Calculated properties

Compound, Symmetry, Theory, Atomic volume [Å³ per atom]
HfSnO₄, No. 115, PW91, 11.8